First-principles data

r2SCAN on HSE06 geometries run on hexagonal boron nitride, (Be(B)–V(N)) defect complex, at the measured lattice, charge +1, spin 1/2, about Cs symmetry, nucleus: N with 3 B at 1.38 to 1.48 Å, 1.38 Å from the atom with the most spin, mean of 2 alike, the lower in isotropic coupling's size of 2 such (remark: this charge is never the stable one; in a test radical the isotropic part was over 25% off the all-electron value) finished: isotropic ¹⁴N hyperfine coupling a = 5.56 MHz, axial ¹⁴N hyperfine coupling b (A∥ = a + 2b) = 1.65 MHz
transition-state theory on r2SCAN+rVV10 run on β-Si3N4(0001) with 6.0 NH2 and 6.0 NH per nm², reaction N-H* + ZnMe2 → N-ZnMe* + CH4 (first ligand exchange), 1.50 nm² cell (remark: this method missed its lab check on barriers) finished: log10 of the rate of crossing the barrier in s⁻¹ (from the gas at 1 Torr, per free site, 100 °C) = -7.2, log10 of the rate of crossing the barrier in s⁻¹ (from the gas at 1 Torr, per free site, 200 °C) = -5.5, log10 of the rate of crossing the barrier in s⁻¹ (from the gas at 1 Torr, per free site, 300 °C) = -4.3, log10 of the rate of crossing the barrier in s⁻¹ (from the gas at 1 Torr, per free site, 400 °C) = -3.5, log10 of the rate constant of crossing the barrier in s⁻¹ (from the adsorbed state, 100 °C) = -3.4, log10 of the rate constant of crossing the barrier in s⁻¹ (from the adsorbed state, 200 °C) = -0.1
r2SCAN on r2SCAN+rVV10 geometries run on hydroxylated hexagonal La2O3(0001), with 10.0 OH per nm², surface O atom (bonded to O and 3 La; 2.7 Å below the adsorbate-free surface's top heavy atom) beside reacted F2 (split into 2 × F (on La)), coverage 0.83 per nm² (remark: one of several forms of this termination; the surface is metastable, as it has a lower form; other products may be lower) finished: Bader charge of O (ground state) = -0.72 e
HSE06 on r2SCAN geometries run on non-crystalline In–Ga–Zn oxide with [In]:[Ga]:[Zn] = 3:2:1, In atom (with a share of the trapped electrons; neighbours O at 2.11, 2.18, 2.21 and 2.37 Å; nearest metal In at 2.88 Å; 5.15 Å from the defect) at interstitial H (charge -1; as a hydroxyl; nearest metals Zn at 2.4 Å, Zn at 2.6 Å, Ga at 2.7 Å, In at 2.7 Å and In at 3.0 Å) (remark: such values missed their lab check, which had only other elements; a learned potential made the glass; metals trap two of the electrons, and in HSE06 such forms are almost never as stable as charge +1; includes a lasting rearrangement of the glass) finished: quadrupole coupling C_Q of ¹¹⁵In = 389 MHz, field-gradient asymmetry η = 0.09
BEEF-vdW on rev-vdW-DF2 geometries run on 4H-SiC (0001) bearing a single OH on each uppermost Si atom, ordered monolayer of the aminosilane C10H16F9NSi (O-H* + R-SiMe2(NMe2) → O-SiMe2R* + HNMe2, R = 1H,1H,2H,2H-perfluorohexyl), surface density 2.04 molecules per nm², 1 in each cell (remark: not checked against measurements; on the hexagonally stacked one of this polytype's two terraces) finished: reaction energy per molecule (from the uncoated surface and the gas, negative if favourable) = -0.63 eV
HSE06 on r2SCAN+rVV10 geometries run on (Zn, Si) co-doped layered hexagonal GaN with 8.33% Zn and 8.33% Si on the cation sites, layers held flat, on a wurtzite-phase (0001) template at -2% epitaxial strain, single quasirandom Ga40Zn4Si4N48 supercell (remark: this method missed its lab check) finished: calculated band gap (counting any defect levels) = 2.90 eV
r²SCAN run on ruthenium in #225, under uniaxial tension along [211], all other stress components relaxed finished: stiffness of the softest long-wavelength acoustic wave (at 5% tensile strain) = 108.9 GPa
r2SCAN+rVV10 run on bare InAs(110), etch step SF4(g) → 2 F (each on 1 In) + SF2 (on 1 As) (SF4 breaking its S-F bond), 1.57 nm² cell (remark: the saddle may be that of another motion) finished: Bader charge of the reacting S atom at the transition state = 2.04 e, Bader charge of the reacting F atom at the transition state = -0.71 e
optB86b-vdW on r2SCAN geometries run on niobium in #229, Cd(Nb) (remark: not checked against measurements) finished: solution energy (against bulk Cd) = 0.36 eV
rev-vdW-DF2//r2SCAN+rVV10 run on hydroxylated rutile SnO2(110), with 4.7 terminal OH and 4.7 bridging OH per nm², reaction O-SnBr3* + H2O → O-SnBr2(OH)* + HBr (co-reactant's ligand exchange; following O-H* + SnBr4 → O-SnBr3* + HBr; the grafted Sn is bonded to one O and one OH of the surface), 1.29 nm² cell (remark: r2SCAN+rVV10 missed its lab check on barriers; sensitive to the slab's thickness) finished: activation barrier (from the adsorbed state) = 0.93 eV, transition-state energy (relative to the separated reactants) = 0.29 eV, reverse barrier (from the adsorbed products) = 0.07 eV, overall barrier (largest rise from any state to a later one, desorption included) = 1.13 eV
DD-PBE0 on HSE06 geometries run on wurtzite gallium nitride, (As(N)–Fe(Ga)) defect complex, charge +2, spin 5/2, about Cs symmetry, nucleus: Ga with 4 N at 1.91 to 1.98 Å, 2.78 Å from the atom with the most spin (remark: a state with opposed spins is lower; not HSE06's ground state; the sign means little, as η is near 1) finished: quadrupole coupling eQVzz/h of ⁶⁹Ga = -18.4 MHz
HSE06 ΔSCF on r2SCAN geometries run on amorphous Ga-Zn-O with Ga:Zn = 1:1, O atom (neighbours Ga at 1.79 Å (which has 4 O), Ga at 1.81 Å (5 O), Zn at 2.03 Å (4 O)), quenched structure 3, no defects (remark: not checked against measurements; a learned potential made the glass) finished: core-level O 1s binding-energy shift (relative to its element's mean in the defect-free film) = -0.69 eV
PBEsol ΔSCF on HSE06 geometries run on a-SiO2/a-InGaZnO4 stack, Ga atom (bonded to 3 O at 1.86 to 1.91 Å and 1 N at 1.87 Å; bonded to the added N; 2.6 Å into the amorphous InGaZnO4 from the interface) at an O vacancy with added N (charge -1; 1.3 Å into the amorphous InGaZnO4 from the interface) in a stack (remark: atoms' shifts narrowly missed their lab check; one small model of the interface) finished: core-level Ga 2p binding-energy shift (relative to the mean line inside the amorphous InGaZnO4 without the defect) = -0.71 eV, initial-state part of the Ga 2p shift (relative to the mean line inside the amorphous InGaZnO4 without the defect) = -0.54 eV, final-state (screening) part of the Ga 2p shift (relative to the mean line inside the amorphous InGaZnO4 without the defect) = -0.17 eV
r²SCAN run on monoclinic (P21/c) HfO2 with La on 9.38% of the cation sites and V on 9.38% of the cation sites, stress-free, one quasi-random Hf26La3V3O64 cell (remark: not checked against measurements) finished: shortest edge of the pseudocubic cell = 5.143 Å, middle edge of the pseudocubic cell = 5.179 Å, longest edge of the pseudocubic cell = 5.391 Å
r²SCAN run on amorphous In-Zn-O with In:Zn = 1:3, Zn atom (bonded to 5 O; 3.86 Å from the defect) at an O vacancy with one H 2.5 Å away (charge -1; as H on metal; the missing O was bonded to 1 In and 3 Zn; the metals nearest to the vacant site are Zn at 1.5 Å, Zn at 1.7 Å, In at 2.1 Å, Zn at 2.1 Å and Zn at 3.1 Å) (remark: not checked against measurements; a learned potential made the glass; it may ionize in a larger cell; metals trap two of the electrons, and in HSE06 such forms are almost never as stable as charge +1; without the cell's charged background, about 0.2 eV higher per unit of positive charge; with the core hole its sign may differ) finished: initial-state Zn 1s binding-energy shift (relative to its element's mean in the defect-free film) = 0.18 eV, initial-state Zn 1s binding-energy shift (relative to the same atom without the defect) = 0.10 eV
HSE06 on r2SCAN geometries run on amorphous In-Zn-O with In:Zn = 2:1, In atom (bonded to 5 O; 2.66 Å from the defect) at an O vacancy (charge +2; the missing O was bonded to 1 In and 3 Zn; nearest metals Zn at 1.8 Å, Zn at 2.0 Å, In at 2.7 Å, Zn at 2.7 Å and In at 3.3 Å) (remark: such values missed their lab check, which had only other elements; a learned potential made the glass) finished: quadrupole coupling C_Q of ¹¹⁵In = -339 MHz
PBEsol on HSE06 geometries run on o-hafnia in #29, (Ti(Hf)–H(i)) defect complex, charge +2, spin 1/2, about C1 symmetry, nucleus: Hf with 7 O at 2.11 to 2.22 Å, 2.16 Å from the atom with the most spin (remark: hardly checked against measurements for such a metal; the electron may be partly the host's own; the isotropic part lacks core polarization) finished: isotropic ¹⁷⁷Hf hyperfine coupling a = -11.5 MHz, axial ¹⁷⁷Hf hyperfine coupling b (A∥ = a + 2b) = -0.34 MHz
RPBE run on W monomer on a pseudomorphic Ru monolayer supported on W(110) (remark: not checked against measurements; the search for paths was incomplete; a lower route may have been missed; a lower site may have been missed; the adatom is metastable, as it's lower once it enters or rearranges the surface; it may sink or react before it hops; the clean slab's structure differs between functionals; the added element's arrangement is assumed) finished: hopping diffusion barrier in the easiest direction = 0.846 eV, barrier for exchange with a surface atom = 0.518 eV
optB88-vdW//rev-vdW-DF2 run on surface step Al(CH3)2Cl(ads) → Al(CH3)Cl(ads) + CH3(ads) on Al/Rh-terminated RhAl(110) with a preadsorbed Cl coverage of 5.9 nm⁻², slab cell with a surface area of 1.01 nm² (remark: the same calculation in rev-vdW-DF2 missed its lab check on clean surfaces' barriers; the barrier may be too high, as the path starts above the reactants' lowest state; the layer rearranges into a higher form than its reference, and a lower one may exist) finished: energy of the transition state relative to the gas-phase reactant = -0.64 eV, energy of the transition state less that on the clean surface, both relative to the gas = 0.91 eV
PBEsol on rescaled r2SCAN geometries run on Ni2Al3 in #164, helium hopping between interstitial positions (remark: not checked against measurements) finished: migration barrier for diffusion within the (001) plane (without zero-point energy) = 2.39 eV, migration barrier for diffusion within the (001) plane (with zero-point energy from r2SCAN) = 2.35 eV
G0W0@ωB97X-D3(BJ)//ωB97X-D3(BJ) run on gaseous Ni(CO)(PMe3), name: carbonyl(trimethylphosphine)nickel (remark: not checked against measurements) finished: binding energy of occupied level 7 (counted from the highest, with levels of like energy grouped) = 14.2 eV, binding energy of occupied level 8 (counted from the highest, with levels of like energy grouped) = 14.6 eV, binding energy of occupied level 9 (counted from the highest, with levels of like energy grouped) = 14.7 eV, binding energy of occupied level 10 (counted from the highest, with levels of like energy grouped) = 15.4 eV, binding energy of occupied level 11 (counted from the highest, with levels of like energy grouped) = 15.8 eV, binding energy of occupied level 12 (counted from the highest, with levels of like energy grouped) = 17.9 eV
HSE run on wurtzite aluminum nitride, (Sc(Al)–H(i)) defect complex, total magnetization (μB): 0 for q = +1, 1 for q = 0, metastable minimum for q = +1 (remark: one charge is never the lowest (negative U)) finished: transition level above valence band (+1/0) = 3.82 eV, transition level below conduction band (+1/0) = 1.78 eV
GGA-PBEsol run on W adatom on Zr(0001) (remark: functionals disagree on its spin) finished: energy change on exchange with a surface atom = -1.653 eV
r2SCAN ΔSCF run on diamond cubic silicon in #227, (Pt(Si)–Zn(Si)) defect complex, charge 0, atom: Zn with 3 Si at 2.35 Å and 1 Pt at 2.48 Å, part of the defect (remark: such values missed their lab check, which had only other elements; one k-point can split like atoms by about 0.3 eV) finished: core-level Zn 2p binding-energy shift (relative to Zn on Si's site at charge -2) = 1.25 eV, initial-state part of the Zn 2p shift (relative to Zn on Si's site at charge -2) = 1.19 eV, final-state (screening) part of the Zn 2p shift (relative to Zn on Si's site at charge -2) = 0.06 eV
r²SCAN run on Au(Cl) Σ11 (113)/[1-10] symmetric tilt grain boundary, fcc Au host with Cl at the boundary, solute swapped for an Au atom 2.5 Å from the plane of the boundary, one per 0.71 nm² of boundary area (remark: this method missed its lab check) finished: segregation energy from a substitutional site in bulk Au (negative if bound) = -0.03 eV
r2SCAN+rVV10 run on polar orthorhombic (Pca21) Hf0.5Zr0.5O2, (011)-oriented film at -1% epitaxial strain, biaxial, one Hf16Zr16O64 special quasirandom structure, uniform switching through the Pbcm phase, oxygen ions passing through the cation planes (remark: this method missed its lab check; real films switch at far lower fields) finished: intrinsic coercive field from the path's steepest slope (forward) = 15.9 MV/cm, intrinsic coercive field from the path's steepest slope (backward) = 15.9 MV/cm
DD-RSH-CAM + a hydrogenic model with r2SCAN's band mass run on BiSbTe3 in #10, Be(Sb), ordered alloy (remark: an unsure finite-size correction; spin-orbit coupling matters here, and is left out; this method missed its lab check) finished: transition level above valence band (0/-1) = 0.00 eV, transition level below conduction band (0/-1) = 0.47 eV
ωB97X-D3(BJ) run on the reactant complex of the gas-phase ligand exchange Ru(Me-amd)2(CO)2 + BCl3 → Ru(Me-amd)Cl(CO)2 + BCl2N(C(CH3)(NCH3))(CH3), singlet; Me-amd: N,N'-dimethylacetamidinate finished: entropy at 298 K and 1 bar relative to the separated reactants = -208.2 J/(mol K), total Hirshfeld charge on the first reactant's atoms = 0.42 e
r2SCAN+rVV10 run on freestanding (-111)-oriented monoclinic Hf0.5Zr0.5O2 (P21/c) thin film with a thickness of 6 cation layers, Hf and Zr in alternate planes, bare, 2 Nd on Hf sites and 1 O vacancy per 44 Å² cell, dopants in the second cation layer (remark: not checked against measurements; includes a move of the O vacancy to the surface) finished: mean change on doping in the bond vectors of cation layer 1 (counted from the face near the dopants) = 0.80 Å, mean change on doping in the bond vectors of cation layer 2 (counted from the face near the dopants) = 0.59 Å, mean change on doping in the bond vectors of cation layer 3 (counted from the face near the dopants) = 0.22 Å, mean change on doping in the bond vectors of cation layer 4 (counted from the face near the dopants) = 0.10 Å, mean change on doping in the bond vectors of cation layer 5 (counted from the face near the dopants) = 0.05 Å, mean change on doping in the bond vectors of cation layer 6 (counted from the face near the dopants) = 0.03 Å
TASK run on near-interface N_O in an a-Al2O3/a-InGaZn4O7 stack, a-Al2O3 side, 0.0 Å from interface 1, local coordination 2 Al + 2 Zn (remark: one site in one model; the glass itself may hold the carrier; not converged with the cell's size; the same calculation in HSE06 missed its lab check) finished: transition level above valence band of amorphous InGaZn4O7 (+1/-1) = 0.65 eV
HSE06 on r2SCAN geometries run on F-43m AlSb containing 5.4×10²⁰ cm⁻³ of Cd_Al defects (3.12% of Al sites), neutral dopant repeated periodically, cell clamped at the dopant-free r2SCAN+rVV10 lattice, SO coupling ignored (remark: this method missed its lab check) finished: calculated change in the band gap (undoped host with as many holes in jellium) = 0.001 eV, optical effective mass (undoped host with as many holes in jellium) = 0.412 m_e, unscreened plasma energy (undoped host with as many holes in jellium) = 1.34 eV
GGA-PBEsol run on nickel monoaluminide in #221, Cl randomly substituted for Ni, 12% of Ni sites, equivalent to 6.1 per 100 total lattice sites (remark: many defects may have changed form on relaxing) finished: shortest distance from Cl to the nearest Cl = 2.70 Å, shortest distance from Cl to the nearest Ni = 2.17 Å, shortest distance from Cl to the nearest Al = 2.24 Å, shortest distance from Ni to the nearest Ni = 2.51 Å, shortest distance from Ni to the nearest Al = 2.26 Å, shortest distance from Al to the nearest Al = 2.52 Å